First-principles data

At the PBEsol level, In$_2$GaSb$_2$Bi in Imm2 shows a frequency of the lowest Γ-point optical mode (negative values denote imaginary frequencies) of 28.99 cm-1.
At the LDA level, the (11-20) surface of GaAlAsBi in R3m (8.4 Å film) shows a surface energy γ of 0.5 J m⁻².
When Cu (Fm-3m) is measured, the mean surface energy is 1.67 J/m². At the SevenNet-0 (machine-learned potential) level, a (110) slab of Cu (8.9 Å thick film) shows a surface energy γ of 1.6 J m⁻².
According to PBE+D3(BJ), a nanosheet of SnHfSe$_4$ in P2/m (2-layer stack) has an energy of cleavage of 0.4 J m⁻².
According to LAK, a (100) slab of AlB$_2$N$_3$ in Imm2 (6.8 Å thick film) has a calculated VBM–CBM gap of 2.8 eV.
At the rSCAN level, the point defect v$_\text{Ga}$ (q = 0) in Al$_2$GaBAs$_4$ in Pm (32 atoms per supercell, pure elements as reference) (remark: doubtful: it includes the strain energy of another functional's geometry) shows a defect formation energy of 3.3 eV.
At the r2SCAN+rVV10 level, a nanosheet of GeSb$_2$Se$_4$ in R3m (1L) shows a calculated lowest direct band-gap energy E$_{dir}$ of 0.522 eV.
At the r2SCAN+rVV10 level, a (001) slab of GaPd$_2$ in Pnma (15.6 Å thick film) shows a near-Fermi-level density of states (DOS, window half-width ≈ 0.2 eV) of 0.363 states/eV per atom.